Simulation summary

SiO2 on Si0.75Ge0.25(110) strained to Si, Si atom (bonded to 4 O at 1.59 to 1.63 Å; bonded to the added O; 4.3 Å into the amorphous SiO2 from the interface) at a Si dangling bond (backed by three O) with added OH (charge 0; 4.5 Å into the amorphous SiO2 from the interface) in a stack
functional: hybrid DFT (HSE06)
remark: one small model of the interface
silicon partial atomic charge (IAO scheme, ground state): 1.84 e

grain-boundary diffusion of B along the (11$\bar{2}$4)[1$\bar{1}$00] symmetric tilt boundary of hcp Ru
functional: RPBE
remark: the same calculation in r2SCAN missed its lab check
E$_{seg}$ relative to the most stable bulk Ru site (negative = bound): -2.11 eV

β-carborundum, manganese at the silicon position, 3C polytype, charge 0, spin 3/2, about Cs symmetry, nucleus: Mn with 4 C at 1.97 to 1.99 Å, part of the defect and with the most spin
functional: r2SCAN on HSE06 geometries
remark: transition-metal guests' couplings missed their lab check; the orbital term is left out, and may be large
isotropic part of the manganese-55 hyperfine interaction: -32.2 MHz
axial hyperfine constant b(⁵⁵Mn) (A∥ = A$_{iso}$ + 2b): 24.8 MHz

amorphous multicomponent oxide with In, Ga and Zn cations in a mole ratio of 1:3:6, O atom (bonded to 1 Ga and 3 Zn; 3.43 Å from the defect) at an O vacancy (charge +2; the missing O was bonded to 1 In and 3 Zn; nearest metals Zn at 2.2 Å, Zn at 2.2 Å, Zn at 2.3 Å, In at 2.4 Å and Zn at 3.0 Å)
functional: LAK on r2SCAN geometries
remark: such values missed their lab check; a learned potential made the glass; includes a lasting rearrangement of the glass; the sign means little, as η is near 1
C_Q(¹⁷O): -2.12 MHz